First-principles data

harmonic transition-state theory on r2SCAN+rVV10//rev-vdW-DF2 gives AlH(CH₃)₂I* → Al(CH₃)₂I* + H*, Al/Cu-terminated θ-CuAl₂(101) (remark: the same calculation in rev-vdW-DF2 missed its lab check on barriers; a bond is so stretched that an adsorbate may be little more than its pieces; the barrier may be far too high, as the path may not begin at the reactant's lowest pose; the path may not begin at the reactant's pose; no saddle was found on the path) a log₁₀ of the forward rate constant kf (s⁻¹) at 200 °C of 8.8, a log₁₀ of the forward rate constant kf (s⁻¹) at 300 °C of 9.7 and a log₁₀ of the forward rate constant kf (s⁻¹) at 400 °C of 10.3.
harmonic transition-state theory on optB88-vdW//rev-vdW-DF2 predicts that the reaction of adsorbed NH₂ with adsorbed oxygen to form adsorbed NH and adsorbed OH on Si/Ti-terminated C54-TiSi₂(131), with cell axes ordered a < b < c (remark: the same calculation in rev-vdW-DF2 missed its lab check on barriers; a much lower path may exist) has a common logarithm of the rate constant of the forward reaction in s⁻¹ per site, at 200 °C and unit coverages of -0.8, a common logarithm of the rate constant of the forward reaction in s⁻¹ per site, at 300 °C and unit coverages of 1.6, a common logarithm of the rate constant of the forward reaction in s⁻¹ per site, at 400 °C and unit coverages of 3.4 and a common logarithm of the rate constant of the back reaction in s⁻¹ per site, at 300 °C and unit coverages of 1.8.
harmonic transition-state theory on RPBE//rev-vdW-DF2 gives CH₂C(C)CH₂* → CH₂CC* + CH₂* on Al-terminated Ni₂Al₃(10-11) a log₁₀ of the forward rate constant kf (s⁻¹) at 200 °C of -0.4, a log₁₀ of the forward rate constant kf (s⁻¹) at 300 °C of 2.1, a log₁₀ of the forward rate constant kf (s⁻¹) at 400 °C of 3.9 and a common logarithm of the rate constant of the back reaction in s⁻¹ per site, at 300 °C and unit coverages of 3.2.
harmonic transition-state theory on rev-vdW-DF2 predicts that the reaction AlO* → Al* + O* on the Al/Ru-terminated RuAl(110) surface (remark: this method missed its lab check on barriers) has a log₁₀ of the forward rate constant kf (s⁻¹) at 200 °C of 10.4, a log₁₀ of the forward rate constant kf (s⁻¹) at 300 °C of 10.8, a log₁₀ of the forward rate constant kf (s⁻¹) at 400 °C of 11.1 and a common logarithm of the rate constant of the back reaction in s⁻¹ per site, at 300 °C and unit coverages of 10.5.
harmonic transition-state theory on RPBE//rev-vdW-DF2 predicts that the reaction MoCp(CO)2(NO)* → MoCp(CO)2* + NO* on Mo(321) precovered with 10.8 NH per nm² (1.67 nm² cell) (remark: the surface itself rearranges; an adsorbed state may be short-lived; it may split as it lands; the barrier may be far too high, as the path may not begin at the reactant's lowest pose; only an estimate, as no saddle converged; may be too fast, as any rise to the separated fragments isn't counted) has a log₁₀ of the forward rate constant kf (s⁻¹) at 200 °C of -14.6, a log₁₀ of the forward rate constant kf (s⁻¹) at 300 °C of -10.4 and a log₁₀ of the forward rate constant kf (s⁻¹) at 400 °C of -7.3.
harmonic transition-state theory on rev-vdW-DF2 gives the reaction Al(CH₃)₂Cl* + NiCl₂* → Al(CH₃)₂Cl₂* + NiCl* on the Al/Ni-terminated NiAl(110) surface (remark: this method missed its lab check on barriers; further bonds break past the saddle) a common logarithm of the rate constant of the forward reaction in s⁻¹ per site, at 200 °C and unit coverages of 9.7, a common logarithm of the rate constant of the forward reaction in s⁻¹ per site, at 300 °C and unit coverages of 10.1, a common logarithm of the rate constant of the forward reaction in s⁻¹ per site, at 400 °C and unit coverages of 10.5 and a common logarithm of the rate constant of the back reaction in s⁻¹ per site, at 300 °C and unit coverages of 11.7.
harmonic transition-state theory on optB88-vdW//rev-vdW-DF2 predicts that the reaction SiI3OCH(CH3)2* → CH3CH(CH3)O* + SiI3* on Si/Ti-terminated Ti5Si3(0001) (remark: the same calculation in rev-vdW-DF2 missed its lab check on barriers; the program warned about an electronic state; an adsorbate has partly split; it probably has a faster way to split; further bonds break past the saddle) has a log₁₀ of the forward rate constant kf (s⁻¹) at 200 °C of 7.6, a log₁₀ of the forward rate constant kf (s⁻¹) at 300 °C of 8.5 and a log₁₀ of the forward rate constant kf (s⁻¹) at 400 °C of 9.2.
harmonic transition-state theory on rev-vdW-DF2 predicts that the reaction Hf(N(CH3)2)3Cp(NH)* + H* → Hf(N(CH3)2)2Cp(NH)* + HN(CH3)2* on Hf/N-terminated HfN(100) (remark: this method missed its lab check on barriers; a much lower path may exist; only an estimate, as no saddle converged) has a common logarithm of the rate constant of the forward reaction in s⁻¹ per site, at 200 °C and unit coverages of -6.4, a common logarithm of the rate constant of the forward reaction in s⁻¹ per site, at 300 °C and unit coverages of -3.1, a common logarithm of the rate constant of the forward reaction in s⁻¹ per site, at 400 °C and unit coverages of -0.7 and a common logarithm of the rate constant of the back reaction in s⁻¹ per site, at 300 °C and unit coverages of -1.3.
harmonic transition-state theory on RPBE//rev-vdW-DF2 gives SiBrI(ads) → SiBr(ads) + I(ads) on Si-terminated Mo₅Si₃(110) a log₁₀ of the forward rate constant kf (s⁻¹) at 200 °C of 9.0, a log₁₀ of the forward rate constant kf (s⁻¹) at 300 °C of 9.6, a log₁₀ of the forward rate constant kf (s⁻¹) at 400 °C of 10.0 and a common logarithm of the rate constant of the back reaction in s⁻¹ per site, at 300 °C and unit coverages of 4.8.
harmonic transition-state theory on rev-vdW-DF2 predicts that the reaction SiH2I2* → SiH2I* + I* on Si-terminated MnP-type RhSi(011) (axes b < a < c) precovered with 10.1 F per nm² (1.58 nm² cell) (remark: this method missed its lab check on clean surfaces' barriers; the surface itself rearranges; the layer rearranges into a lower form than its reference; the layer has a lower arrangement that the search missed; the barrier may be too high, as the path starts above the reactants' lowest state; counts from the reactant's rearranged layer; the top may be too high, as its layer is in a higher form than the reactant's; may include a further rebuilding of the surface) has a log₁₀ of the forward rate constant kf (s⁻¹) at 200 °C of -21.6, a log₁₀ of the forward rate constant kf (s⁻¹) at 300 °C of -15.8 and a log₁₀ of the forward rate constant kf (s⁻¹) at 400 °C of -11.7.
harmonic transition-state theory on optB88-vdW//rev-vdW-DF2 predicts that the dissociation of adsorbed SiH₃N(CH₃)₂ into adsorbed SiH₂N(CH₃)₂ and H on the Mo-covered, Si-terminated Mo₃Si(110) surface (17.7 Mo nm⁻²) (1.35 nm² cell) (remark: the same calculation in rev-vdW-DF2 missed its lab check on clean surfaces' barriers; it may split as it lands; the saddle is mainly another motion than the bond's breaking; may be too fast, as any rise to the separated fragments isn't counted) has a log₁₀ of the forward rate constant kf (s⁻¹) at 200 °C of 8.9, a log₁₀ of the forward rate constant kf (s⁻¹) at 300 °C of 9.6 and a log₁₀ of the forward rate constant kf (s⁻¹) at 400 °C of 10.1.
harmonic transition-state theory on r2SCAN+rVV10//rev-vdW-DF2 gives the reaction Rh(C2H4)2(acac)* → Rh(C2H4)(acac)* + C2H4* on Rh(211) precovered with 7.9 O per nm² (1.78 nm² cell, acac: acetylacetonate) (remark: the same calculation in rev-vdW-DF2 missed its lab check on clean surfaces' barriers; the surface itself rearranges; DFT didn't follow the whole path; the slab's lower magnetic state isn't used; may be too fast, as any rise to the separated fragments isn't counted) a log₁₀ of the forward rate constant kf (s⁻¹) at 200 °C of 3.6, a log₁₀ of the forward rate constant kf (s⁻¹) at 300 °C of 5.2 and a log₁₀ of the forward rate constant kf (s⁻¹) at 400 °C of 6.4.
harmonic transition-state theory on rev-vdW-DF2 gives the elementary step CH₃OH* ⟶ CH₂OH* + H* on a Ru(0001) surface precovered with trimethylenemethane, C(CH2)3, at 2.9 nm⁻² (1.02 nm² cell, tmm: trimethylenemethane) (remark: this method missed its lab check on clean surfaces' barriers) a log₁₀ of the forward rate constant kf (s⁻¹) at 200 °C of 3.6, a log₁₀ of the forward rate constant kf (s⁻¹) at 300 °C of 4.7, a log₁₀ of the forward rate constant kf (s⁻¹) at 400 °C of 5.6, a common logarithm of the rate constant of the back reaction in s⁻¹ per site, at 300 °C and unit coverages of 8.0 and a log10 of the reactive sticking coefficient at 300 °C, neglecting site blocking by the layer of -8.2.
harmonic transition-state theory on RPBE//rev-vdW-DF2 gives the surface reaction cyclo[C(CH₃)(SiI₂)CHCHCHCH]* → (MeCp)* + SiI₂* on the Sc/Si-terminated ScSi(010) slab, axes labelled so that c < a < b (remark: a pose with a barely broken bond is lower; the path may rise further; only an estimate, as no saddle converged; a reactant or product has no intact minimum; further bonds break past the saddle) a log₁₀ of the forward rate constant kf (s⁻¹) at 200 °C of 5.1, a log₁₀ of the forward rate constant kf (s⁻¹) at 300 °C of 6.2 and a log₁₀ of the forward rate constant kf (s⁻¹) at 400 °C of 6.9.
harmonic transition-state theory on RPBE//rev-vdW-DF2 gives Al(CH₃)Cl* → AlCl* + CH₃* on the Al/Cu-terminated η2-CuAl(001) surface, indexed with b < c < a a log₁₀ of the forward rate constant kf (s⁻¹) at 200 °C of 5.7, a log₁₀ of the forward rate constant kf (s⁻¹) at 300 °C of 6.9, a log₁₀ of the forward rate constant kf (s⁻¹) at 400 °C of 7.8 and a common logarithm of the rate constant of the back reaction in s⁻¹ per site, at 300 °C and unit coverages of 8.4.
harmonic transition-state theory on rev-vdW-DF2 gives SiH₂Cl₂* → SiH₂Cl* + Cl* over Si-terminated TaSi₂(10-12) in the presence of 7.9 CH₃ per nm² (1.53 nm² cell) (remark: this method missed its lab check on clean surfaces' barriers; the surface itself rearranges; an adsorbed state may be short-lived; it may split as it lands; the layer has a lower arrangement that the search missed; the layer rearranges into a higher form than its reference, and a lower one may exist; the barrier may be far too high, as the top wasn't joined to the reactant; no saddle, as the path falls straight to the products; further bonds break past the saddle) a log₁₀ of the forward rate constant kf (s⁻¹) at 200 °C of -12.7, a log₁₀ of the forward rate constant kf (s⁻¹) at 300 °C of -8.7 and a log₁₀ of the forward rate constant kf (s⁻¹) at 400 °C of -5.9.